First-principles data

single interstitial Zn atom in a-Si<sub>4</sub>O<sub>5</sub>N<sub>2</sub>, charge state 0, averaged over the lowest-energy site in each cell | HSE06 on r2SCAN geometries (remark: not checked against measurements; a learned potential made the glass) | insertion energy relative to an isolated Zn atom: -0.61 eV
CoSi<sub>2</sub> (cobalt disilicide) [Fm-3m, #225], freestanding 1.74-nm-thick (111)-oriented thin film, 17 atomic planes, both surfaces truncated at the Si plane 1.53 Å above the next Si plane, current in the [10-1] direction at 300 K | PBEsol on rescaled r2SCAN geometries (remark: not checked against measurements) | width-normalised Sharvin conductance G<sub>Sh</sub>/W: 16.4 G₀/nm | ballistic conductance normalised to cross-sectional area: 0.732 ×10¹⁵ S/m² | per-area ballistic conductance ratio (G/A)/(G/A)_bulk: 0.910 | σ/σ<sub>bulk</sub> (same constant τ): 0.778
gaseous GaMe2Cl⁻, doublet, anion of: chlorodimethylgallium | ωB97X-D3(BJ) | Ga–C distance (center to ligand): 2.025 angstrom | gallium–chlorine distance: 2.327 angstrom | angle C-Ga-C: 114 degrees | angle C-Ga-Cl: 104 degrees
gas-phase dissociative ionization e⁻ + GaHEt2 → GaHEt + C2H5⁺ + 2 e⁻ | r2SCAN-D4//ωB97X-D3(BJ) (remark: not checked against measurements) | thermochemical threshold at 0 K: 11.01 eV
InGaZnO<sub>4</sub> (IGZO) [P2/m, #10], F in an interstitial position paired with Ga-site Al (F<sub>i</sub>–Al<sub>Ga</sub>), Ga and Zn ordered in rows, charge 0, spin 1/2, about C1 symmetry, nucleus: In with 6 O at 2.14 to 2.25 Å, 4.94 Å from the atom with the most spin | PBEsol on HSE06 geometries (remark: the isotropic part lacks core polarization) | A<sub>iso</sub>(¹¹⁵In): -7.40 MHz | anisotropic ¹¹⁵In hyperfine interaction constant b (A∥ = a + 2b): 0.35 MHz
single Ca impurity atom in fluorosilicate glass (FSG) (SiOF) with 7% F, ground-state site in each structural model, averaged over models | HSE06 on r2SCAN geometries (remark: not checked against measurements; the glass is a bond-switching model) | E(2+/0) - E<sub>VBM</sub>: 4.92 eV
a-Si<sub>3</sub>N<sub>4</sub> surface bearing 4.3 NH<sub>2</sub> groups and 4.3 NH groups per nm², bis(ethylcyclopentadienyl)ruthenium adsorbed on a full inhibitor layer of trichloro(propyl)silane (bound by Si(nPr)Cl3 + H* → SiC3H7Cl2* + HCl; 2.6 per nm²), 1.16 nm² periodic slab, gas held at 10 Pa | transition-state theory on HSE06-D3(BJ)//r2SCAN+rVV10 (remark: not checked against measurements; one patch of a glass that a learned potential made; the slab has a lower form; with estimated vibrations) | base-10 logarithm of the equilibrium fractional coverage of the intact adsorbate at 250 °C, without reactions: -6.5
the gas-phase reaction SnH3(NiPr2) → SnH4 + iPrN=CMe2 | transition-state theory on ωB97M-V//PBE0-D3(BJ) (remark: not checked against measurements) | log10 of the HPL rate constant k∞ in s⁻¹ at 200 °C: -13.5 | log10 of the HPL rate constant k∞ in s⁻¹ at 300 °C: -8.8 | log10 of the HPL rate constant k∞ in s⁻¹ at 400 °C: -5.4
BN [F-43m], interstitial As, charge +3, no free-carrier scattering, 1e20 defects/cm³ | r2SCAN + T-matrix and Boltzmann transport (remark: this method missed its lab check on dopants that give free carriers; the defect's scattering is probably a little low) | lattice thermal conductivity κ<sub>L</sub> at 300 K with the defect modeled as a massless force-constant perturbation: 291 W/m-K
monoclinic (P21/c) Hf0.5Zr0.5O2 with La on 12.5% of the cation sites, Ge on 6.25% of the cation sites and compensating vacancies on 3.12% of the O sites, stress-free, one quasi-random Hf13Zr13La4Ge2O62 cell | r2SCAN+rVV10 | mean Z* of La: 4.30 e | mean Z* of Hf: 5.14 e | mean Z* of Zr: 5.21 e | mean Z* of Ge: 4.26 e | mean Z* of O: -2.59 e
an isolated pair of neutral H and Co atoms, lowest electronic state found, relative to the separate atoms | scalar-relativistic CCSD(T) (remark: not checked against measurements; less sure, as one determinant describes the pair poorly) | interatomic potential energy U(r) at r = 1.1 Å: 0.129 eV
hydroxylated monoclinic ZrO<sub>2</sub> (-111) surface with a bridging OH density of 4.5 nm⁻², reaction C4H12NOSi* + H2 → C4H13NOSi + H* at a full inhibitor layer of bis(dimethylamino)dimethylsilane (bound by SiMe2(NMe2)2 + H* → SiC4H12N* + C2H7N; 2.3 per nm²), 1.33 nm² supercell | r2SCAN+rVV10 (remark: this method missed its lab check on layers' densities and losses; a higher saddle may lie on the way) | activation energy from the adsorbed state: 1.76 eV | E<sub>TS</sub> − E(separated reactants): 1.63 eV
native oxide of tungsten, modeled as amorphous WO<sub>3</sub> with 4.1 OH per nm², reaction O-H* + Hf(NMe2)4 → O-Hf(NMe2)3* + HNMe2 (Hf(NMe2)4 = tetrakis(dimethylamido)hafnium) at a full inhibitor layer of (dimethylamino)trimethylsilane (bound by SiMe3(NMe2) + H* → SiC3H9* + C2H7N; 2.7 per nm²), 1.46 nm² supercell | rev-vdW-DF2//r2SCAN+rVV10 (remark: not checked against measurements; a surface atom is drawn up, over an unknown barrier; one patch of a glass that a learned potential made) | final-state energy with products adsorbed, relative to reactants at infinite separation: 0.78 eV | net reaction energy with reactants and products at infinite separation: 1.56 eV
the aqueous conversion of [Fe(CH3N5)2(OH)2(H2O)2]⁺ (distorted octahedral, sextet, ligand bound by 2 ring N, protonated at ring N ×2) to [Fe(CH3N5)2(OH)2(H2O)]⁺ (trigonal bipyramidal, sextet, ligand bound by 2 ring N, protonated at ring N ×2), balanced by liquid water; ligand, in any protonation state: 5-aminotetrazolate | r2SCAN-D4/SMD//B3LYP-D4 with no outer waters (remark: not checked against measurements) | change in standard Gibbs free energy at 25 °C: 6.6 kJ/mol
Ir(111), with a quarter layer of O in fcc hollows (2×2), O atom (in CO; bonded to C) of reacted CoCp(CO)2 (split into C6H5CoO (on Ir) and CO (on Ir)), coverage 0.98 per nm² | r2SCAN+rVV10 (remark: other products may be lower) | oxygen–carbon bond length: 1.15 angstrom | vertical distance above the highest heavy atom of the adsorbate-free surface: 1.9 angstrom
bare Co(0001) versus amorphous SiO2 with 4.1 OH per nm², initial uptake of bis(cyclopentadienyl)cobalt after the inhibitor aniline (100 Pa; a full layer wherever it stays), precursor at 10 Pa | transition-state theory on optB88-vdW//r2SCAN+rVV10 (no better than guessing on published processes) (remark: r2SCAN+rVV10 missed its lab check on sticking probabilities; first steps on ideal surfaces, not a film's selectivity; one patch of a glass that a learned potential made; the limits are for a further step that takes 1 s or no time; the slab has a lower form; this approach missed its lab check on selectivity; uptake on Co(0001) may be too high) | lower limit of log_10[R<sub>uptake</sub>(Co(0001))/R<sub>uptake</sub>(SiO<sub>2</sub>)] at 150 °C: 3.1 | upper bound of log_10(r_Co(0001)/r_SiO<sub>2</sub>), r = uptake rate, at 150 °C: 7.1